DFT (r2SCAN) run on Ge3Si3N8 (P-6, #174), O dopant on a N site (O_N) (next to 3 Ge), 6.25% O-doped (remark: doubtful: the moment doesn't fit the electron count, so bands are partly filled on this k-mesh) finished: calculated largest eigenvalue gap in the neighborhood of the Fermi level = 3.045 eV, calculated highest occupied to lowest unoccupied eigenvalue gap = 0.000 eV
DFT (PBEsol) run on TaNbSb2 (P1) finished: calculated highest occupied to lowest unoccupied eigenvalue gap = 0.000 eV
DFT (PBE) run on Al2NP (R-3m, #166), (10-10)-oriented surface, 4.6 Å slab (remark: doubtful: the k-mesh, or the interpolation on it, may be too coarse) finished: near-Fermi-level density of states (DOS, window half-width ≈ 0.2 eV) = 0.307 states/eV per atom
DFT (PBEsol) run on PdCd3 (Pm-3m, #221), Cu dopant on a Pd site (Cu_Pd), 1 out of 8 finished: substitution energy = 1.25 eV